Computed values

According to SOGGA, a neutral F vacancy (site 5 of 6) in a sheet of CaSb2F12 (30-atom cell) (remark: doubtful) has a VBM depth below vacuum of 7.63 eV.
According to r²SCAN+D4, an OSiSr₃(001) slab in Pnma (10.6 Å film) has a VBM depth below vacuum of 1.88 eV.
According to hybrid DFT (HSE06), an ordered Si₀.₅Sn₀.₅(101̄0) slab in P3̄m1 (14.7 Å film, hydrogen-capped) has a VBM depth below vacuum of 4.74 eV.
At the SCAN+rVV10 level, a Po₂Rb₃Se₂Ta(110) slab in Fmm2 (8.5 Å film) shows a VBM depth below vacuum of 4.99 eV.
At the N12 level, a film with its surfaces parallel to the (112̄0) planes of CF₂Y₂ (about 7 Å thick (on the ordered crystal's own axes)) shows a VBM depth below vacuum of 2.72 eV.
According to DFT (r2SCAN), a Cl₄Cs₂Yb(100) slab in I4/mmm (5.3 Å film) has a VBM depth below vacuum of 1.76 eV.
According to HISS+SOC, the (100) surface of Hg2Zn3S5 in Imm2 (7.8 Å film) has a VBM depth below vacuum of 6.88 eV.
According to hybrid DFT (HSE06), a Na₂P₂Th(112̄0) slab in P3̄m1 (10.9 Å film) has a VBM depth below vacuum of 4.08 eV.